Compound & Space group & System & Method & Near-Fermi-level density of states (DOS, window half-width ≈ 0.4 eV) [states/eV per atom] \\
\hline
NiWSe$_{4}$ & P2/c, monoclinic & +1.5% uniaxial strain along [100] & WC & 0.658 \\